Computed values

Formula  Theory  Result
B-doped a-Ti0.50Si0.50/Si contact (sample 23, dopant on Si site 1 in plane 5, with 4 Si neighbors)  r²SCAN (our DFT code, on VASP's structure)  E_seg relative to the bulk -0.33 eV; shift in the Schottky barrier for electrons 0.860 eV
substitutional phosphorus dopant at the a-Ti0.50(Si,Ge)0.50-on-Si0.5Ge0.5 contact (wide sample 3, atomic layer 5, Si site 3, neighbouring atoms: 1 Ge and 3 Si)  r²SCAN (VASP, relaxed, k points: 3)  E_seg relative to the bulk -0.7 eV; shift in the Schottky barrier for electrons -0.398 eV; volume increase due to the dopant -0.258 Å^3
Ga_Ge substitutional defect with 1 Ti, 2 Ge and 1 Si nearest neighbors at site 3 in plane 1 of Si0.5Ge0.5/a-Ti0.33(Si,Ge)0.67 interface sample 2  r²SCAN (our DFT code, unrelaxed, k points: 4)  E_seg relative to the bulk -0.09 eV; shift in the Schottky barrier for electrons 0.164 eV
As-doped a-Ti0.62Si0.38/Si contact (sample 2, dopant on Si site 11 in the film, coordination 6 Ti + 2 Si)  HSE06+SOC  E_seg relative to the bulk -0.77 eV; shift in the Schottky barrier for electrons -0.047 eV
P-doped a-Ti0.50Si0.50/Si contact (sample 14, dopant on Si site 1 in plane 3, with 4 Si neighbors)  HSE06 (VASP, unrelaxed, k points: 2)  E_seg relative to the bulk -0.16 eV; shift in the Schottky barrier for electrons -0.250 eV
sample 2 of the a-Ti0.62(Si,Ge)0.38/Si0.5Ge0.5 contact stack with As in place of Si in the amorphous layer (site 4, coordination shell of 5 Ti, 1 Ge and 2 Si)  HSE06+SOC  E_seg relative to the bulk -1.70 eV; shift in the Schottky barrier for electrons -0.079 eV
Ga-doped a-Ti0.50Si0.50/Si contact (sample 2, dopant on Si site 5 in the film, coordination 6 Ti + 3 Si)  HSE06+SOC  E_seg relative to the bulk -0.65 eV; shift in the Schottky barrier for electrons 0.007 eV